Calculations on a V_Cl[0] center (4-fold site) in KMgCl₃ (space group P4/mbm, No. 127) (40-atom cell, from the pure elements) with PBEsol yield a formation energy of 4.37 eV.

Calculations on a Sb_Se center (next to 3 Mg and 1 Zn) in MgZn₅S₄Se₂ (space group P3m1, No. 156) (1 in 6) with r²SCAN yield a net spin moment of the cell of 1 μB and a largest spin moment on one atom of 0.290 μB.

With LDA, we obtain for Ga₈PAs₇ (space group Fmm2, No. 42) a computed widest gap near the Fermi level of 0.459 eV and a computed gap between filled and empty levels of 0.459 eV.

With rev-vdW-DF2, we obtain for Cd₂HgS₃ (space group Cmc2₁, No. 36) (remark: doubtful: it includes the strain energy of another functional's geometry) a formation energy of -0.52 eV per atom.